Computed values

Rb2ZrClI2Br3 (Fmm2, no. 42)
functional: GGA-PBEsol
remark: doubtful: the cell and its end members may not have kept one structure
Rb2ZrClBr5–Rb2ZrClI5 mixing energy (I4mm endmembers as reference): 2.891 meV atom⁻¹